HSE06 gives MgH(BH4) [I212121] a calculated bandgap of 5.14 eV.

r²SCAN+rVV10 gives the manganese niobium sulfide MnNb3S6 [P6_322] a calculated bandgap of 0.00 eV. Experimentally, it has a band gap of 0 eV (metallic, no gap).

HSE06 predicts that AlOHF2 [P1] has a calculated bandgap of 8.13 eV.

HSE06 gives IrSbTe [P2_13] a calculated bandgap of 1.23 eV.

HSE06 gives Ge3Mo4Se11 [P3] a calculated bandgap of 1.41 eV.

r²SCAN+rVV10 gives As2TeS2 [Cm] a calculated bandgap of 1.08 eV.

GW (G0W0 from r²SCAN) gives the potassium indium iodide KInI2 [P4/mmm] (start: r²SCAN) a calculated bandgap of 2.95 eV.

HSE06 gives the cesium copper fluoride Cs2CuF6 [I4/mmm] a calculated bandgap of 2.12 eV.

HSE06 predicts that the cesium cadmium sulfide Cs2Cd5S6 [Pm] has a calculated bandgap of 1.84 eV.

HSE06 gives Ag2HgBr4 [I-4] a calculated bandgap of 2.34 eV.

HSE06 gives the actinium palladium antimonide AcPdSb [F-43m] a calculated bandgap of 0.63 eV.

PBE predicts that Sr3Ca2N10 [C2/m] has a calculated bandgap of 0.00 eV.

r²SCAN+rVV10 predicts that the strontium iridium oxide Sr3Ir2O9 [R-3m] has a calculated bandgap of 0.63 eV.

HSE06 predicts that LuAGG (Al2Ga3Lu3O12) has a calculated bandgap of 5.71 eV.

r2SCAN predicts that the copper manganese fluoride CuMn2F6 [P321] has a calculated bandgap of 0.19 eV.

HSE06 predicts that the cesium sodium aluminum bromide Cs2NaAlBr6 [Fm-3m] has a calculated bandgap of 3.80 eV.

r²SCAN+U gives RuFeSb2O8 [Imm2] a calculated bandgap of 0.00 eV.

PBE predicts that the sodium scandium chloride Na3ScCl6 [P2_1/c] has a calculated bandgap of 4.01 eV.

r2SCAN gives epsilon-CoSi a calculated bandgap of 0.00 eV.

HSE06 gives PtRb2Cl4F2 [I4/mmm] a calculated bandgap of 3.22 eV.

HSE06 predicts that SmCuO2 [R-3m] (remark: 4f levels left out) has a calculated bandgap of 3.84 eV.

r²SCAN+rVV10 predicts that Ge-I has a calculated bandgap of 0.45 eV.

r²SCAN+rVV10 predicts that AuI2Br [P-1] has a calculated bandgap of 0.44 eV.

HSE06 gives Cu3ScS3 [P-31m] a calculated bandgap of 1.99 eV. Experimentally, Cu3ScS3 (trigonal, P-3) has a band gap of 1.86 eV (thermal gap from conductivity).